DFT results

La₂Co₂O₅ (C2/c, no. 15) by DFT-HSE06 -> magnetic moment per atom 0.44 μB/atom